Calculations on PbGd2Se4 (P2/m) with r²SCAN yield a shear modulus of 27 GPa and a Young's modulus of 68 GPa. With r²SCAN, we obtain for Li2HgSiTe4 (I-42m) a shear modulus of 12 GPa and a Young's modulus of 32 GPa.